First-principles data

r2SCAN run on BaMg4Ga4 in P42/nmc, no. 137 finished: E_form = -0.28 eV/atom
r²SCAN+rVV10 run on Tl4TeSe4 in C2/m, no. 12 finished: real permittivity ε′ at 633 nm = 18, absorptive part ε2 of the complex permittivity for 633 nm light = 25
r2SCAN run on NiPtCuSn in Pmmm, no. 47 finished: principal component of the electric field gradient at the nickel site = -4.22 ×10²¹ V/m², (Vxx − Vyy)/Vzz at the Ni site = 0.15, absolute value of the nuclear quadrupole coupling constant of nickel = 16.5 MHz, highest NQR transition frequency for Ni = 8.29 MHz, principal component of the electric field gradient at the copper site = -4.97 ×10²¹ V/m², (Vxx − Vyy)/Vzz at the Cu site = 0.39
r2SCAN run on Ag3Zn3Ga in P-1, no. 2 finished: average net Bader charge per Ag atom = -0.11 e, average net Bader charge per Zn atom = 0.10 e, average net Bader charge per Ga atom = 0.03 e